Computed values

Crystal, Symmetry, Functional, Mean imaginary part of the interband dielectric function from 800 to 2500 nm
LaRh2Sn2, "I4/mmm, No. 139", DFT-r2SCAN, 27